optB88-vdW//rev-vdW-DF2 predicts that the reaction Rh(CH2CHCH2)3* → Rh(CH2CHCH2)2* + CH2CHCH2* on Rh(211) precovered with 7.9 O per nm² (1.78 nm² cell) (remark: the same calculation in rev-vdW-DF2 missed its lab check on clean surfaces' barriers; it binds differently on the clean surface; the clean surface's value is doubtful) has a transition-state energy relative to that on the clean surface, both referenced to the gas phase of 2.25 eV.
HSE06 predicts that P on In's site next to Si on In's site in zinc-blende InP (space group F-43m) (in its lowest form at each charge) has a Fermi level above EV at which the stable charge state changes between +2 and +1, for a hydrostatic volume change of -1.5% of 0.462 eV, a Fermi level above EV at which the stable charge state changes between +2 and +1, for a hydrostatic volume change of +1.5% of 0.477 eV, an ε(+2/+1) − E_VBM at -2% (001) biaxial strain, lowest-energy orientation of 0.319 eV, an ε(+2/+1) − E_VBM at +2% (001) biaxial strain, lowest-energy orientation of 0.252 eV, a (+2/+1) charge transition level above the VBM at -1% strain under uniaxial stress along [110], most favorable defect orientation of 0.392 eV and a (+2/+1) charge transition level above the VBM at +1% strain under uniaxial stress along [110], most favorable defect orientation of 0.370 eV.
PBE0-D3(BJ)//ωB97X-D3(BJ) predicts that the gas-phase ion-pair formation e⁻ + Mo(CO)5(SMe2) → Mo(CO)5⁻ + Me2S⁺ + e⁻ (remark: not checked against measurements) has a thermodynamic energy threshold E_thr at 0 K of 7.85 eV.
HSE06 gives Hf-site Pt (Pt(Hf)) in ordered Hf0.5Zr0.5O2 (space group Pc) (polar orthorhombic phase, Hf and Zr in alternate (001) planes, charge -3, spin 1/2, about C1 symmetry, nucleus: O with 2 Zr at 2.08 to 2.13 Å and 1 Hf at 2.14 Å, 2.71 Å from the atom with the most spin) (remark: this charge is never the stable one) a Fermi contact hyperfine coupling a_iso of ¹⁷O of -9.04 MHz, a uniaxial hyperfine constant b of the oxygen-17 nucleus (A∥ = a + 2b) of -1.26 MHz, an e²qQ/h for ¹⁷O of -1.40 MHz, an asymmetry parameter of the electric-field-gradient (EFG) tensor of 0.86, an atomic spin population (Voronoi partitioning) of 0.011 electrons and a Ns↑ − Ns↓ in the atom's PAW sphere of 0.001 electrons.
r²SCAN on r²SCAN+rVV10 geometries gives one H2 molecule in a-GeO2 (at the minimum-energy site of one simulation cell, centre 2.72 Å from the closest atom of the guest-free glass, closest contact H···O = 2.52 Å) (remark: not checked against measurements; a learned potential made the glass) a solution energy E_sol (gas-phase reference, negative = bound) of -0.06 eV.
LAK on r²SCAN geometries gives an O atom (bonded to 2 In and 2 Zn at 2.10 to 2.20 Å) in amorphous oxide of In and Zn in the atomic ratio 1:3 (defect-free quenched configuration #5) (remark: such values missed their lab check; a learned potential made the glass) a ¹⁷O C_Q of 3.09 MHz.
ωB97M-V/SMD//B3LYP-D4 predicts that the second intermediate in the aqueous cleavage of the Ge-O bond of GeF3-OSi(OH)3 (a cluster model of a silicate of Ge) by H3PO4 (3 further explicit waters, etchant at 1 mol/L, associative path; at this point: adduct) has a Wiberg bond index of the Ge–O bond to the leaving group of 0.72, a charge of the central Ge in Knizia's intrinsic atomic orbital scheme of 1.91 e and an IAO charge on the leaving O of -0.98 e.
HISS gives the vacancy-H pair (Va(As)–H(i)) in zinc-blende GaAs (space group F-43m) (net spin moment of 0 μB for the 0 charge state and 1 μB for the -1, metastable (not ground-state) structure at 0 and -1) (remark: one charge is never the lowest (negative U); other motions may carry the capture; from an extrapolated curve; such barriers missed their lab check, and real ones can be far lower) a Marcus barrier height for hole trapping at the defect with charge -1 of 0.47 eV.
B3LYP-D4/C-PCM gives the fourth intermediate in the aqueous cleavage of the Si-N bond of Si(NH2)F2-N(SiH3)2 (a cluster model of silicon nitride) by HF2⁻ with NH4⁺ (3 further explicit waters, etchant at 1 mol/L, its parts already together, associative path; at this point: adduct) a distance between the central Si and the leaving N of 1.988 angstrom.
PBEsol predicts that the band of the bend of SiH bonded to two Ge and Si (2 modes per cell) at the reacting site after the step Si2H6(g) → Si2H5* + H* (at the two atoms of one dimer (bare Si and bare Si)) on clean Si0.5Ge0.5(001)-2×1 (2.5 nm² cell) (remark: not checked against measurements; the product may have lower forms) has an IR intensity per cell with the field normal to the surface of 0.1 km/mol.
optB88-vdW//rev-vdW-DF2 predicts that the reaction SiH2I2* → SiHI2* + H* on Si-terminated tetragonal MoSi2(112) precovered with 14.5 F per nm² (1.24 nm² cell) (remark: the same calculation in rev-vdW-DF2 missed its lab check on clean surfaces' barriers; the surface itself rearranges; an adsorbed state may be short-lived; the layer has a lower arrangement that the search missed; the layer rearranges into a higher form than its reference, and a lower one may exist; may include a further rebuilding of the surface) has an energy barrier for the surface reaction from the adsorbed initial state of 1.31 eV.
r²SCAN+rVV10 gives the etch step (*O)SiF3 + HF(g) + H2O(g) → *OH + H2O(g) + SiF4(g) (HF breaking the last Si-O back bond, with H2O as the proton's relay; once the site has reacted with 2 HF) on NH2-terminated α-cristobalite SiO2(101) at 4.9 NH2 nm⁻² (supercell cross-section 1.63 nm²) (remark: the saddle covers only a later part of the step; the surface is metastable, as it has a lower form) a ZPE correction to the transition-state energy relative to the separated reactants of 0.17 eV.
G0W0@ωB97X-D3(BJ)//ωB97X-D3(BJ) gives gaseous ZrCl2(OH)2 (name: dichlorodihydroxozirconium) (remark: not checked against measurements) an ionization energy of occupied level 7, counted from the highest, degenerate levels grouped of 13.1 eV, an ionization energy of occupied level 8, counted from the highest, degenerate levels grouped of 13.3 eV, an ionization energy of occupied level 9, counted from the highest, degenerate levels grouped of 17.6 eV, an ionization energy of occupied level 10, counted from the highest, degenerate levels grouped of 24.1 eV, an ionization energy of occupied level 11, counted from the highest, degenerate levels grouped of 30.8 eV and an ionization energy of occupied level 12, counted from the highest, degenerate levels grouped of 38.6 eV.
binary-encounter-Bethe (BEB) theory on G0W0 levels//ωB97X-D3(BJ) gives gaseous Lu(OH)3 (name: trihydroxolutetium) (remark: not checked against measurements) a total ionisation cross section σ_ion for 100 eV electrons of 10.2 Å², a total ionisation cross section σ_ion for 200 eV electrons of 9.24 Å², a total ionisation cross section σ_ion for 500 eV electrons of 6.42 Å² and a total ionisation cross section σ_ion for 1000 eV electrons of 4.33 Å².
r²SCAN on HSE06 geometries gives the Lu-Cu pair (Lu(Hf)–Cu(i)) in baddeleyite-type HfO2 (charge +1, spin 1/2, about C1 symmetry, nucleus: Cu with 4 O at 1.90 to 1.92 Å and 2 Hf at 2.55 Å, part of the defect and with the most spin) (remark: transition-metal guests' couplings missed their lab check; much of the isotropic part may be the PAW potential's error; the orbital term is left out, and may be large) an A_iso(⁶³Cu) of -355 MHz.
r²SCAN+rVV10 gives one Sc atom on free-standing monolayer 1T-HfS2 with two S vacancies, one in each face and as close as they can be (remark: not checked against measurements) a permeation barrier across the sheet, referenced to the landing site of 1.81 eV.